First-principles data

| formula | space group | system | theory | result | measured |
|---|---|---|---|---|---|
| monoclinic Cu2SSe3SiZn | Cm | -0.8% (001) biaxial strain | HSE06 | calculated smallest direct gap 1.835 eV; energy relative to the unstrained cell 0.739 meV/atom; mean in-plane stress, positive in tension -0.733 GPa | - |
| orthorhombic ordered ZnSe0.5Te0.5 | Pmm2 | - | LDA | calculated smallest direct gap 0.805 eV | ZnSe0.5Te0.5 (alloy, F-43m): band gap = 2.12 eV |
| Ga5P3As2 | Cm | at 2 GPa | DD-r2SCANH+SOC | calculated smallest direct gap 2.397 eV | GaP0.6As0.4 (alloy, F-43m): smallest direct gap = 2.16 eV (polycrystal, 1e+17 carriers per cm³, 300 K, electroreflectance) |
| triclinic ordered Cu2ZnSiSe2.5S1.5 | P1 | +2.25% shear deformation between [001] and [100] | HSE06 | calculated smallest direct gap 2.090 eV | - |